First-principles data

| crystal | symmetry | case | theory | result | experimental value |
|---|---|---|---|---|---|
| tetragonal Cs2PdI4 | P4/mmm | gap: HSE06 | the Bethe-Salpeter equation (on r²SCAN's bands) | BSE binding energy of the lowest singlet exciton 1.438 eV; energy of the first bright exciton relative to the lowest singlet exciton 902 meV; total oscillator strength of the lowest bright exciton 0.25 per nm³; polarization-maximized oscillator strength of the lowest bright excitonic transition 0.4 per nm³; singlet–triplet energy gap ΔEST 465.6 meV | - |
| NaLuHf2O6 | R3 | gap: HSE06 | the Bethe-Salpeter equation (on r²SCAN's bands) | BSE binding energy of the lowest singlet exciton 0.773 eV; energy of the first bright exciton relative to the lowest singlet exciton 0.000 meV; total oscillator strength of the lowest bright exciton 1.78 per nm³; polarization-maximized oscillator strength of the lowest bright excitonic transition 2.7 per nm³; singlet–triplet energy gap ΔEST 71.8 meV | - |
| orthorhombic BaSrTiO4 | Cmcm | gap: HSE06 | the Bethe-Salpeter equation (on r²SCAN's bands) | BSE binding energy of the lowest singlet exciton 1.073 eV; singlet–triplet energy gap ΔEST 205.0 meV | - |
| trigonal KSiBO4 | P31c | gap: HSE06 | the Bethe-Salpeter equation (on r²SCAN's bands) | BSE binding energy of the lowest singlet exciton 0.921 eV; singlet–triplet energy gap ΔEST 114.0 meV | - |
| triclinic BeH2B2O5 | P1 | - | the Bethe-Salpeter equation (on r²SCAN's bands) | BSE binding energy of the lowest singlet exciton 0.904 eV; energy of the first bright exciton relative to the lowest singlet exciton 0.000 meV; E(first non-dark singlet) − E(S1) 0.000 meV; total oscillator strength of the lowest bright exciton 2.16 per nm³; polarization-maximized oscillator strength of the lowest bright excitonic transition 6.5 per nm³; singlet–triplet energy gap ΔEST 138.2 meV | - |
| orthorhombic BaBiO2Cl | Cmcm | - | the Bethe-Salpeter equation (on r²SCAN's bands) | BSE binding energy of the lowest singlet exciton 0.843 eV; energy of the first bright exciton relative to the lowest singlet exciton 499 meV; E(first non-dark singlet) − E(S1) 407 meV; total oscillator strength of the lowest bright exciton 0.97 per nm³; polarization-maximized oscillator strength of the lowest bright excitonic transition 2.9 per nm³; singlet–triplet energy gap ΔEST 215.9 meV | - |
| tetragonal LiRaSF | P4/nmm | gap: HSE06 | the Bethe-Salpeter equation (on r²SCAN's bands) | BSE binding energy of the lowest singlet exciton 0.628 eV; energy of the first bright exciton relative to the lowest singlet exciton 176 meV; total oscillator strength of the lowest bright exciton 1.41 per nm³; polarization-maximized oscillator strength of the lowest bright excitonic transition 2.1 per nm³; singlet–triplet energy gap ΔEST 133.0 meV | - |
| LuAl(BO3)2 | R-3 | gap: G0W0 | the Bethe-Salpeter equation (on r²SCAN's bands) | BSE binding energy of the lowest singlet exciton 2.795 eV; energy of the first bright exciton relative to the lowest singlet exciton 226 meV; E(first non-dark singlet) − E(S1) 111 meV; total oscillator strength of the lowest bright exciton 0.18 per nm³; polarization-maximized oscillator strength of the lowest bright excitonic transition 0.3 per nm³; singlet–triplet energy gap ΔEST 347.2 meV | - |
| trigonal Tl2SnF6 | P-3m1 | gap: HSE06 | the Bethe-Salpeter equation (on r²SCAN's bands) | BSE binding energy of the lowest singlet exciton 0.849 eV; energy of the first bright exciton relative to the lowest singlet exciton 0.000 meV; total oscillator strength of the lowest bright exciton 7.76 per nm³; polarization-maximized oscillator strength of the lowest bright excitonic transition 11.6 per nm³ | - |
| La3AcN2Te3 | Cm | - | the Bethe-Salpeter equation (on r²SCAN's bands) | BSE binding energy of the lowest singlet exciton 0.227 eV; energy of the first bright exciton relative to the lowest singlet exciton 67 meV; E(first non-dark singlet) − E(S1) 67 meV; singlet–triplet energy gap ΔEST 8.8 meV | - |
| trigonal ZnHfTeO6 | P321 | - | the Bethe-Salpeter equation (on r²SCAN's bands) | BSE binding energy of the lowest singlet exciton 0.598 eV; energy of the first bright exciton relative to the lowest singlet exciton 126 meV; E(first non-dark singlet) − E(S1) 0.000 meV; total oscillator strength of the lowest bright exciton 0.32 per nm³; polarization-maximized oscillator strength of the lowest bright excitonic transition 1.0 per nm³; singlet–triplet energy gap ΔEST 168.8 meV | - |
| tetragonal CsBF4 (cesium tetrafluoroborate) | I4_1/amd | - | the Bethe-Salpeter equation (on r²SCAN's bands) | BSE binding energy of the lowest singlet exciton 1.925 eV; energy of the first bright exciton relative to the lowest singlet exciton 707 meV; total oscillator strength of the lowest bright exciton 8.56 per nm³; polarization-maximized oscillator strength of the lowest bright excitonic transition 12.8 per nm³; singlet–triplet energy gap ΔEST 180.5 meV | - |
| triclinic TlInSi2Se6 | P1 | gap: HSE06 | the Bethe-Salpeter equation (on r²SCAN's bands) | BSE binding energy of the lowest singlet exciton 0.287 eV; energy of the first bright exciton relative to the lowest singlet exciton 0.000 meV; E(first non-dark singlet) − E(S1) 0.000 meV; singlet–triplet energy gap ΔEST 91.6 meV | - |
| fergusonite LuNbO4 | C2/c | - | the Bethe-Salpeter equation (on r²SCAN's bands) | BSE binding energy of the lowest singlet exciton 1.015 eV; energy of the first bright exciton relative to the lowest singlet exciton 479 meV; E(first non-dark singlet) − E(S1) 79 meV; total oscillator strength of the lowest bright exciton 0.29 per nm³; polarization-maximized oscillator strength of the lowest bright excitonic transition 0.9 per nm³; singlet–triplet energy gap ΔEST 141.1 meV | - |
| tetragonal SrCaO2 | I4_1/amd | gap: HSE06 | the Bethe-Salpeter equation (on r²SCAN's bands) | BSE binding energy of the lowest singlet exciton 0.515 eV; energy of the first bright exciton relative to the lowest singlet exciton 0.000 meV; total oscillator strength of the lowest bright exciton 1.06 per nm³; polarization-maximized oscillator strength of the lowest bright excitonic transition 1.6 per nm³; singlet–triplet energy gap ΔEST 35.8 meV | - |
| tetragonal Mg3Sc2Si3O12 | I-42d | - | the Bethe-Salpeter equation (on r²SCAN's bands) | BSE binding energy of the lowest singlet exciton 1.707 eV; energy of the first bright exciton relative to the lowest singlet exciton 255 meV; E(first non-dark singlet) − E(S1) 79 meV; total oscillator strength of the lowest bright exciton 0.89 per nm³; polarization-maximized oscillator strength of the lowest bright excitonic transition 1.3 per nm³; singlet–triplet energy gap ΔEST 64.4 meV | - |
| tetragonal Rb2MgCdBr6 | P4/m | gap: HSE06 | the Bethe-Salpeter equation (on r²SCAN's bands) | BSE binding energy of the lowest singlet exciton 0.427 eV; energy of the first bright exciton relative to the lowest singlet exciton 0.000 meV; total oscillator strength of the lowest bright exciton 0.73 per nm³; polarization-maximized oscillator strength of the lowest bright excitonic transition 1.1 per nm³ | - |
| Rb3AuC4 | R-3m | - | the Bethe-Salpeter equation (on r²SCAN's bands) | BSE binding energy of the lowest singlet exciton 1.587 eV; energy of the first bright exciton relative to the lowest singlet exciton 515 meV; total oscillator strength of the lowest bright exciton 3.29 per nm³; polarization-maximized oscillator strength of the lowest bright excitonic transition 9.9 per nm³; singlet–triplet energy gap ΔEST 405.5 meV | - |
| trigonal Li2CO3 (lithium carbonate) | P3_121 | - | the Bethe-Salpeter equation (on r²SCAN's bands) | BSE binding energy of the lowest singlet exciton 4.087 eV; energy of the first bright exciton relative to the lowest singlet exciton 2385 meV; E(first non-dark singlet) − E(S1) 1679 meV; singlet–triplet energy gap ΔEST 299.8 meV | - |
| Li7Ge2O6F3 | Cmc21 | - | the Bethe-Salpeter equation (on r²SCAN's bands) | BSE binding energy of the lowest singlet exciton 1.101 eV; energy of the first bright exciton relative to the lowest singlet exciton 0.000 meV; E(first non-dark singlet) − E(S1) 0.000 meV; total oscillator strength of the lowest bright exciton 0.81 per nm³; polarization-maximized oscillator strength of the lowest bright excitonic transition 2.4 per nm³; singlet–triplet energy gap ΔEST 223.2 meV | - |
| eringaite (calcium scandium silicate) | - | - | the Bethe-Salpeter equation (on r²SCAN's bands) | BSE binding energy of the lowest singlet exciton 0.808 eV; E(first non-dark singlet) − E(S1) 131 meV; singlet–triplet energy gap ΔEST 124.5 meV | - |
| orthorhombic BaB2O4 (BBO) | Aea2 | gap: HSE06 | the Bethe-Salpeter equation (on r²SCAN's bands) | BSE binding energy of the lowest singlet exciton 0.941 eV | - |
| monoclinic BaBO2Cl | P2_1 | gap: HSE06 | the Bethe-Salpeter equation (on r²SCAN's bands) | BSE binding energy of the lowest singlet exciton 1.668 eV; energy of the first bright exciton relative to the lowest singlet exciton 617 meV; total oscillator strength of the lowest bright exciton 0.25 per nm³; polarization-maximized oscillator strength of the lowest bright excitonic transition 0.7 per nm³; singlet–triplet energy gap ΔEST 154.7 meV | - |
| monoclinic B2O2NH | Cc | - | the Bethe-Salpeter equation (on r²SCAN's bands) | BSE binding energy of the lowest singlet exciton 1.962 eV; energy of the first bright exciton relative to the lowest singlet exciton 0.000 meV; total oscillator strength of the lowest bright exciton 2.40 per nm³; polarization-maximized oscillator strength of the lowest bright excitonic transition 7.2 per nm³; singlet–triplet energy gap ΔEST 422.1 meV | - |
| KBBF (KBBF) | - | - | the Bethe-Salpeter equation (on r²SCAN's bands) | BSE binding energy of the lowest singlet exciton 1.416 eV; energy of the first bright exciton relative to the lowest singlet exciton 650 meV; singlet–triplet energy gap ΔEST 556.3 meV | - |
| monoclinic Na2ThTeO6 | P2_1 | gap: HSE06 | the Bethe-Salpeter equation (on r²SCAN's bands) | BSE binding energy of the lowest singlet exciton 1.149 eV; singlet–triplet energy gap ΔEST 211.2 meV | - |
| orthorhombic LiLaTiO4 | Ama2 | gap: HSE06 | the Bethe-Salpeter equation (on r²SCAN's bands) | BSE binding energy of the lowest singlet exciton 1.476 eV; energy of the first bright exciton relative to the lowest singlet exciton 416 meV; E(first non-dark singlet) − E(S1) 13 meV; total oscillator strength of the lowest bright exciton 0.54 per nm³; polarization-maximized oscillator strength of the lowest bright excitonic transition 1.6 per nm³; singlet–triplet energy gap ΔEST 89.8 meV | - |
| monoclinic LiSrVO4 (lithium strontium vanadate) | P2_1/c | - | the Bethe-Salpeter equation (on r²SCAN's bands) | BSE binding energy of the lowest singlet exciton 2.455 eV; energy of the first bright exciton relative to the lowest singlet exciton 466 meV; E(first non-dark singlet) − E(S1) 8 meV; singlet–triplet energy gap ΔEST 367.1 meV | - |
| monoclinic Li2AuCl3 | P2/c | - | the Bethe-Salpeter equation (on r²SCAN's bands) | BSE binding energy of the lowest singlet exciton 0.622 eV; energy of the first bright exciton relative to the lowest singlet exciton 376 meV; E(first non-dark singlet) − E(S1) 130 meV; singlet–triplet energy gap ΔEST 837.3 meV | - |
| trigonal MgSiF6 (magnesium hexafluorosilicate) | P312 | - | the Bethe-Salpeter equation (on r²SCAN's bands) | BSE binding energy of the lowest singlet exciton 1.876 eV; energy of the first bright exciton relative to the lowest singlet exciton 0.000 meV; E(first non-dark singlet) − E(S1) 0.000 meV; total oscillator strength of the lowest bright exciton 0.13 per nm³; polarization-maximized oscillator strength of the lowest bright excitonic transition 0.2 per nm³; singlet–triplet energy gap ΔEST 336.6 meV | - |
| rock-salt barium oxide | - | gap: G0W0 | the Bethe-Salpeter equation (on r²SCAN's bands) | BSE binding energy of the lowest singlet exciton 0.354 eV; energy of the first bright exciton relative to the lowest singlet exciton 202 meV; E(first non-dark singlet) − E(S1) 202 meV; singlet–triplet energy gap ΔEST 19.7 meV | exciton binding energy 0.056 eV |
| orthorhombic Rb2CuTaS4 | Fddd | - | the Bethe-Salpeter equation (on r²SCAN's bands) | BSE binding energy of the lowest singlet exciton 1.218 eV; energy of the first bright exciton relative to the lowest singlet exciton 373 meV; E(first non-dark singlet) − E(S1) 0.000 meV; total oscillator strength of the lowest bright exciton 0.13 per nm³; polarization-maximized oscillator strength of the lowest bright excitonic transition 0.4 per nm³; singlet–triplet energy gap ΔEST 231.5 meV | - |